First-principles data

Q: What does DD-PBE0 on HSE06 geometries give for the Hf-Sc pair (Hf_Al–Sc_Al) in w-AlN (charge 0, spin 1/2, about C1 symmetry, nucleus: Al with 4 N at 1.88 to 1.89 Å, 5.32 Å from the atom with the most spin)?
A: The quadrupole coupling eQVzz/h of ²⁷Al is 1.80 MHz and the net spin on the atom (in its Voronoi cell) is 0.005 electrons.

Q: What does r2SCAN on HSE06 geometries give for C on O's site next to Ga on Al's site in alpha-Al2O3 (R-3c) (charge +1, spin 1/2, about C1 symmetry, nucleus: Al with 6 O at 1.81 to 2.00 Å, 2.93 Å from the atom with the most spin) (remark: this charge is never the stable one)?
A: The quadrupole coupling eQVzz/h of ²⁷Al is 5.78 MHz and the net spin on the atom (in its Voronoi cell) is 0.006 electrons.

Q: What does HSE06 hybrid DFT give for the Al-N pair (Al_Si–N_O) in zircon-type HfSiO4 (charge +3, spin 1/2, about C1 symmetry, nucleus: Al with 4 O at 1.70 to 1.81 Å, part of the defect, 2.91 Å from the atom with the most spin)?
A: The quadrupole coupling eQVzz/h of ²⁷Al is -13.9 MHz, the field-gradient asymmetry η is 0.68 and the net spin on the atom (in its Voronoi cell) is 0.000 electrons.

Q: What does r2SCAN on HSE06 geometries give for the Al-H pair (Al_La–H_i) in hexagonal La2O3 (charge 0, spin 1/2, about C1 symmetry, nucleus: Al with 4 O at 1.79 to 1.80 Å, part of the defect, 4.08 Å from the atom with the most spin) (remark: this charge is never the stable one; the cell is far too small for this state)?
A: The quadrupole coupling eQVzz/h of ²⁷Al is 6.80 MHz and the net spin on the atom (in its Voronoi cell) is 0.003 electrons.

Q: What does HSE06 hybrid DFT give for the Al-Ta pair (Al_Hf–Ta_Hf) in HfO2 (Pca21) (charge +1, spin 1/2, about C1 symmetry, nucleus: Al with 6 O at 1.91 to 1.99 Å, part of the defect, 1.95 Å from the atom with the most spin) (remark: the electron may be partly the host's own)?
A: The quadrupole coupling eQVzz/h of ²⁷Al is 3.23 MHz, the field-gradient asymmetry η is 0.64, the net spin on the atom (in its Voronoi cell) is -0.009 electrons, the net s spin on the atom (in its PAW sphere) is -0.003 electrons, the net p spin on the atom (in its PAW sphere) is -0.004 electrons and the net d spin on the atom (in its PAW sphere) is -0.001 electrons.

Task: estimate the HSE06 hybrid DFT result for the Al-Sc pair (Al_Hf–Sc_Hf) in HfZrO4 (Pc) (polar orthorhombic phase, Hf and Zr in alternate (001) planes, charge -1, spin 1/2, about C1 symmetry, nucleus: Al with 6 O at 1.91 to 2.01 Å, part of the defect, 1.91 Å from the atom with the most spin) (remark: this charge is never the stable one).
Answer: quadrupole coupling eQVzz/h of ²⁷Al -3.80 MHz, field-gradient asymmetry η 0.81, net spin on the atom (in its Voronoi cell) -0.010 electrons, net s spin on the atom (in its PAW sphere) -0.003 electrons, net p spin on the atom (in its PAW sphere) -0.005 electrons and net d spin on the atom (in its PAW sphere) -0.001 electrons